Fe4B6O13 (space group I-42m)
functional: r2SCAN+U
net magnetization: 0.00 μ_B/atom

Ta₄AlCuTe₄ (space group P422, tetragonal)
functional: r2SCAN+rVV10
E_form: -0.33 eV/atom

VCu₂RbSeS₃ (space group Ama2, orthorhombic)
functional: HSE06
calculated energy gap: 2.01 eV

Be2SnSiP4 (space group I-4)
functional: r2SCAN+rVV10
net magnetization: 0.00 μ_B/atom